BaHo2PdO5 [P4/mbm], at 300 K / r2SCAN / ω at 50% κ_ph accumulation 62 cm-1 / ω at 90% κ_ph accumulation 303 cm-1